harmonic transition-state theory on RPBE//rev-vdW-DF2 gives the reaction Ru(dmpd)2* → Ru(dmpd)* + dmpd* on Ru(0001) precovered with 7.5 NH per nm² (1.59 nm² cell, dmpd: 2,4-dimethylpentadienyl) (remark: the layer has a lower arrangement that the search missed; the saddle has no imaginary mode on a rigid slab; the saddle is mainly another motion than the bond's breaking; may be too fast, as any rise to the separated fragments isn't counted) a base-10 logarithm of the reaction probability per incident gas molecule at 300 °C, if not blocked by the layer of -44.3. harmonic transition-state theory on RPBE//rev-vdW-DF2 predicts that the dissociation of adsorbed HCOOH into adsorbed HCOO and H on F-precovered Mo(321) (10.8 F atoms per nm²) (slab area 1.11 × 10⁻¹⁴ cm² per cell) (remark: any barrier to entering the layer is left out) has a base-10 logarithm of the reaction probability per incident gas molecule at 300 °C, if not blocked by the layer of -12.6. harmonic transition-state theory on rev-vdW-DF2 gives the reaction HI* → H* + I* on Rh(111) precovered with 11.9 F per nm² (1.01 nm² cell) (remark: this method missed its lab check on clean surfaces' barriers; any barrier to entering the layer is left out; no saddle, as the path falls straight to the products) a base-10 logarithm of the reaction probability per incident gas molecule at 300 °C, if not blocked by the layer of -0.1.